Calculated properties

- one additional C atom incorporated in an amorphous W$_{36}$Si$_{14}$N$_{50}$ matrix, average over structural realizations: r²SCAN on a learned potential's geometries (remark: a learned potential made the glass; too high, as those sites weren't relaxed in DFT) median energy of its other sites above the most stable 3.47 eV